Q: What does rev-vdW-DF2 give for adsorbed CH3NH2 on Ru(10-11)?
A: The shortest bond from adsorbate N to surface Ru is 2.19 Å, the C-H bond length within the adsorbate is 1.10 Å, the C-N bond length within the adsorbate is 1.48 Å and the N-H bond length within the adsorbate is 1.03 Å.